Computed values

[r²SCAN] vacancy-compensated La-doped Pca2₁ Hf₀.₅Zr₀.₅O₂, La on 12.5% of cation sites and vacancies on 3.12% of O sites, stress-free, one quasi-random Hf14Zr14La4O62 cell, uniform polarization reversal with oxygen crossing the cation planes, through Pbcm (remark: the same calculation in r2SCAN+rVV10 missed its lab check; includes an atom's hop to another site; real films switch at far lower fields): theoretical intrinsic coercivity from the steepest slope of the polarization-reversal path, forward = 16.4 MV/cm, E_c,int from the path's maximum slope, backward direction = 32.7 MV/cm